First-principles data

gaseous SOI2, name: diiodooxosulfur by binary-encounter-Bethe (BEB) theory on Hartree-Fock orbitals with an ωB97M-V threshold (remark: not checked against measurements) -> total electron-impact ionization cross section at 10 eV 0.175 Å², total electron-impact ionization cross section at 12 eV 1.28 Å², total electron-impact ionization cross section at 15 eV 3.69 Å², total electron-impact ionization cross section at 20 eV 6.98 Å², total electron-impact ionization cross section at 30 eV 11.1 Å², total electron-impact ionization cross section at 50 eV 13.9 Å²
gaseous CMe2, name: dimethylcarbon by binary-encounter-Bethe (BEB) theory on Hartree-Fock orbitals with an ωB97M-V threshold (remark: not checked against measurements; a ground state's spin is unsure) -> total electron-impact ionization cross section at 10 eV 0.337 Å², total electron-impact ionization cross section at 12 eV 0.724 Å², total electron-impact ionization cross section at 15 eV 1.31 Å², total electron-impact ionization cross section at 20 eV 2.95 Å², total electron-impact ionization cross section at 30 eV 5.54 Å², total electron-impact ionization cross section at 50 eV 7.69 Å²
gaseous Ti(MeCp)I3, name: triiodo(methylcyclopentadienyl)titanium by binary-encounter-Bethe (BEB) theory on Hartree-Fock orbitals with an ωB97M-V threshold (remark: not checked against measurements; Hartree-Fock's electronic state may differ from DFT's) -> total electron-impact ionization cross section at 10 eV 0.973 Å², total electron-impact ionization cross section at 12 eV 3.45 Å², total electron-impact ionization cross section at 15 eV 8.35 Å², total electron-impact ionization cross section at 20 eV 15.4 Å², total electron-impact ionization cross section at 30 eV 24.4 Å², total electron-impact ionization cross section at 50 eV 30.6 Å²
gaseous Co(acac)2, name: bis(acetylacetonato)cobalt by binary-encounter-Bethe (BEB) theory on Hartree-Fock orbitals with an ωB97M-V threshold (remark: not checked against measurements; its ionization threshold is unsure; Hartree-Fock's electronic state may differ from DFT's) -> total electron-impact ionization cross section at 10 eV 0.621 Å², total electron-impact ionization cross section at 12 eV 1.41 Å², total electron-impact ionization cross section at 15 eV 3.17 Å², total electron-impact ionization cross section at 20 eV 8.52 Å², total electron-impact ionization cross section at 30 eV 17.7 Å², total electron-impact ionization cross section at 50 eV 26.5 Å²
gaseous SeHF, name: fluorohydridoselenium by binary-encounter-Bethe (BEB) theory on Hartree-Fock orbitals with an ωB97M-V threshold (remark: not checked against measurements) -> total electron-impact ionization cross section at 10 eV 0.0144 Å², total electron-impact ionization cross section at 12 eV 0.354 Å², total electron-impact ionization cross section at 15 eV 0.898 Å², total electron-impact ionization cross section at 20 eV 1.88 Å², total electron-impact ionization cross section at 30 eV 3.43 Å², total electron-impact ionization cross section at 50 eV 4.73 Å²
gaseous MoO2Me, name: methyldioxomolybdenum by binary-encounter-Bethe (BEB) theory on Hartree-Fock orbitals with an ωB97M-V threshold (remark: not checked against measurements; Hartree-Fock's electronic state may differ from DFT's) -> total electron-impact ionization cross section at 10 eV 0.0714 Å², total electron-impact ionization cross section at 12 eV 0.225 Å², total electron-impact ionization cross section at 15 eV 0.831 Å², total electron-impact ionization cross section at 20 eV 2.79 Å², total electron-impact ionization cross section at 30 eV 5.79 Å², total electron-impact ionization cross section at 50 eV 8.50 Å²
gaseous PhCF3, name: trifluoromethylbenzene by binary-encounter-Bethe (BEB) theory on Hartree-Fock orbitals with an ωB97M-V threshold (remark: not checked against measurements) -> total electron-impact ionization cross section at 10 eV 0.0469 Å², total electron-impact ionization cross section at 12 eV 0.642 Å², total electron-impact ionization cross section at 15 eV 1.59 Å², total electron-impact ionization cross section at 20 eV 3.93 Å², total electron-impact ionization cross section at 30 eV 8.62 Å², total electron-impact ionization cross section at 50 eV 13.4 Å²
gaseous H2CS, name: thioformaldehyde by binary-encounter-Bethe (BEB) theory on Hartree-Fock orbitals with an ωB97M-V threshold (remark: not checked against measurements) -> total electron-impact ionization cross section at 10 eV 0.141 Å², total electron-impact ionization cross section at 12 eV 0.618 Å², total electron-impact ionization cross section at 15 eV 1.52 Å², total electron-impact ionization cross section at 20 eV 2.96 Å², total electron-impact ionization cross section at 30 eV 4.86 Å², total electron-impact ionization cross section at 50 eV 6.24 Å²
gaseous InH2Me, name: dihydrido(methyl)indium by binary-encounter-Bethe (BEB) theory on Hartree-Fock orbitals with an ωB97M-V threshold (remark: not checked against measurements) -> total electron-impact ionization cross section at 10 eV 0.0267 Å², total electron-impact ionization cross section at 12 eV 0.520 Å², total electron-impact ionization cross section at 15 eV 1.42 Å², total electron-impact ionization cross section at 20 eV 3.35 Å², total electron-impact ionization cross section at 30 eV 5.71 Å², total electron-impact ionization cross section at 50 eV 7.67 Å²
gaseous SbH2(vinyl), name: dihydrido(vinyl)antimony by binary-encounter-Bethe (BEB) theory on Hartree-Fock orbitals with an ωB97M-V threshold (remark: not checked against measurements) -> total electron-impact ionization cross section at 10 eV 0.178 Å², total electron-impact ionization cross section at 12 eV 0.912 Å², total electron-impact ionization cross section at 15 eV 2.48 Å², total electron-impact ionization cross section at 20 eV 4.88 Å², total electron-impact ionization cross section at 30 eV 8.05 Å², total electron-impact ionization cross section at 50 eV 10.1 Å²
gaseous MoCl2, name: molybdenum dichloride by binary-encounter-Bethe (BEB) theory on Hartree-Fock orbitals with an ωB97M-V threshold (remark: not checked against measurements; Hartree-Fock's electronic state may differ from DFT's) -> total electron-impact ionization cross section at 10 eV 0.0942 Å², total electron-impact ionization cross section at 12 eV 0.371 Å², total electron-impact ionization cross section at 15 eV 1.84 Å², total electron-impact ionization cross section at 20 eV 4.68 Å², total electron-impact ionization cross section at 30 eV 8.08 Å², total electron-impact ionization cross section at 50 eV 10.6 Å²
gaseous VO(OH)2, name: dihydroxooxovanadium by binary-encounter-Bethe (BEB) theory on Hartree-Fock orbitals with an ωB97M-V threshold (remark: not checked against measurements; its ionization threshold is unsure; Hartree-Fock's electronic state may differ from DFT's) -> total electron-impact ionization cross section at 10 eV 0.0538 Å², total electron-impact ionization cross section at 12 eV 0.225 Å², total electron-impact ionization cross section at 15 eV 0.621 Å², total electron-impact ionization cross section at 20 eV 2.03 Å², total electron-impact ionization cross section at 30 eV 4.44 Å², total electron-impact ionization cross section at 50 eV 6.79 Å²